First-principles data

When grain-boundary diffusion of P in the Σ9 (114)[1-10] symmetric tilt boundary of bcc Mo is calculated with r2SCAN (remark: this method missed its lab check), the energy of the substitutional P above the most stable state of P there is 0.00 eV and the energy of the P interstitial or interstitialcy above the most stable state of P there is 0.23 eV.